Simulation summary

1. Sr₄PSbI₂ (P2/m): r²SCAN mean atomic volume 37.6 Å3/atom
2. Sr2MgSb2 (Cmc21): HSE mean atomic volume 34.2 Å3/atom